{"formula": "monoclinic InAlSTe", "sg": "Pm", "xc": "DFT (PBEsol)", "formation energy [eV per atom]": -0.42}
{"formula": "orthorhombic IrPdO4", "sg": "Cmmm", "xc": "BLYP", "remark": "doubtful: it includes the strain energy of another functional's geometry", "formation energy [eV per atom]": -0.65}
{"formula": "Ti2TaVC4", "sg": "R-3m", "xc": "r2SCAN meta-GGA", "formation energy [eV per atom]": -0.88}
{"formula": "orthorhombic BaTeBr", "sg": "Immm", "xc": "HSE06 hybrid DFT", "formation energy [eV per atom]": -1.94}
{"formula": "HgSnAs2", "sg": "I-42d", "xc": "PET-OMAD-S (machine-learned potential)", "formation energy [eV per atom]": 0.00}
{"formula": "cubic PdNiIn2", "sg": "Fm-3m", "xc": "OFR2", "formation energy [eV per atom]": -0.30}
{"formula": "Ga2B2N3As", "sg": "Cm", "xc": "r2SCAN meta-GGA", "formation energy [eV per atom]": -0.30}
{"formula": "orthorhombic Ta2AsP", "sg": "Imm2", "xc": "SevenNet-0 (machine-learned potential)", "formation energy [eV per atom]": -0.68}
{"formula": "monoclinic ZrSe2Br2", "sg": "C2/m", "xc": "MS-PBEl", "remark": "doubtful: it includes the strain energy of another functional's geometry", "formation energy [eV per atom]": -1.15}
{"formula": "Pb4SnS5", "sg": "I4/mmm", "xc": "DFT (PBEsol)", "formation energy [eV per atom]": -0.54}
{"formula": "cubic TiVMoPt", "sg": "F-43m", "xc": "r2SCAN meta-GGA", "formation energy [eV per atom]": -0.48}
{"formula": "monoclinic BaSr3Zn4In4", "sg": "Pm", "xc": "r²SCAN+SOC", "formation energy [eV per atom]": -0.43}